DFT results

With DFT-r2SCAN, we obtain for CdMnS₂ (Cm) a formation enthalpy of -0.9 eV per atom.
With RPA@r2SCAN, we obtain for Cu₃O₂ (R3̄m) (remark: doubtful: it includes the strain energy of another functional's geometry) a formation enthalpy of -0.4 eV per atom.
With AM05, we obtain for Zr₂PtPd₃Si₄ (P4̄m2) a formation enthalpy of -0.9 eV per atom.
With AM05, we obtain for MnPd₂Pt₉ (P4/mmm) (remark: doubtful: it includes the strain energy of another functional's geometry) a formation enthalpy of -0.1 eV per atom.